Relaxed structures from a DFT study of the reaction SiH3CH3* → CH3* + SiH3* on Si-terminated tetragonal MoSi2(112) precovered with 16.9 Si per nm²

They can include metastable forms and reference structures, such as a clean host or a free molecule. Learned potentials proposed many of the starting structures, and made any amorphous part.

A slab (Mo24Si81), relaxed in rev-vdW-DF2 with the first 48 atoms held:
105
Lattice="12.8556 0 0 -3.222 9.6417 0 0 0 30" pbc="T T F"
Si 3.178 3.18 6
Si 9.606 3.18 6
Si -0.039 6.394 6
Si 6.389 6.394 6
Si 3.172 9.608 6
Si 9.6 9.608 6
Si 5.609 2.397 6.673
Si 12.036 2.397 6.673
Si 2.392 5.611 6.673
Si 8.82 5.611 6.673
Si -0.825 8.825 6.673
Si 5.603 8.825 6.673
Mo 1.581 1.583 7.321
Mo 8.009 1.583 7.321
Mo 4.793 4.797 7.321
Mo 11.22 4.797 7.321
Mo 1.576 8.011 7.321
Mo 8.004 8.011 7.321
Si 3.982 0.769 7.968
Si 10.41 0.769 7.968
Si 0.765 3.983 7.968
Si 7.193 3.983 7.968
Si 3.977 7.197 7.968
Si 10.404 7.197 7.968
Si 3.196 3.199 8.641
Si 9.624 3.199 8.641
Si -0.02 6.413 8.641
Si 6.407 6.413 8.641
Si 3.191 9.627 8.641
Si 9.619 9.627 8.641
Mo 5.597 2.385 9.289
Mo 12.024 2.385 9.289
Mo 2.38 5.599 9.289
Mo 8.808 5.599 9.289
Mo -0.836 8.813 9.289
Mo 5.591 8.813 9.289
Si 1.57 1.571 9.937
Si 7.997 1.571 9.937
Si 4.781 4.785 9.937
Si 11.209 4.785 9.937
Si 1.564 7.999 9.937
Si 7.992 7.999 9.937
Si 4 0.787 10.609
Si 10.428 0.787 10.609
Si 0.784 4.001 10.609
Si 7.212 4.001 10.609
Si 3.995 7.215 10.609
Si 10.423 7.215 10.609
Mo 3.182 3.184 11.286
Mo 9.6 3.182 11.289
Mo -0.016 6.391 11.296
Mo 6.412 6.421 11.283
Mo 3.166 9.629 11.271
Mo 9.62 9.633 11.295
Si 5.577 2.413 11.889
Si 12.025 2.412 11.902
Si 2.375 5.602 11.918
Si -0.818 8.788 11.927
Si 5.598 8.823 11.924
Si 8.826 5.588 11.998
Si 1.631 7.979 12.468
Si 8.014 8.084 12.493
Si 1.602 1.596 12.567
Si 7.997 1.607 12.6
Si 4.778 4.827 12.599
Si 11.152 4.781 12.732
Mo 10.408 0.847 13.232
Mo 7.102 3.991 13.224
Mo -2.362 7.243 13.221
Mo 3.996 7.249 13.162
Mo 4.055 0.738 13.297
Mo 0.809 3.962 13.275
Si 3.205 3.159 13.847
Si 6.659 6.425 13.779
Si 3.201 9.582 13.768
Si 9.45 3.194 13.875
Si 0.025 6.369 13.878
Si 9.542 9.583 13.857
Si 11.646 2.915 14.55
Si 5.939 2.177 14.638
Si 2.914 5.388 14.556
Si -1.098 9.284 14.563
Si 5.376 9.441 14.677
Si 1.28 8.254 14.913
Si 8.681 7.324 14.977
Si 1.214 2.562 15.448
Si 5.989 4.673 15.493
Si 11.073 0.064 15.604
Si 5.169 6.961 15.584
Si -1.718 6.52 15.673
Si 3.43 1.603 15.765
Si 8.169 3.817 15.864
Si 0.492 4.909 15.971
Si 3.031 7.638 16.44
Si -0.621 8.427 16.74
Si -0.392 1.452 16.922
Si 6.842 2.115 16.883
Si 11.578 3.619 16.919
Si 4.402 9.549 16.95
Si 4.691 3.28 16.988
Si 9.748 5.121 17.016
Si 2.602 5.313 16.965
Si 6.471 8.355 17.004
Si 8.635 7.219 17.41
Si -2.68 9.039 17.598
